{"formula": "OsP2(101) with a Nb(110) overlayer", "xc": "r2SCAN+rVV10 with HSE06 band edges", "remark": "this method failed a lab check: a barrier's change between two metals on one substrate", "electron barrier height [eV]": 0.570, "hole barrier height [eV]": 0.807}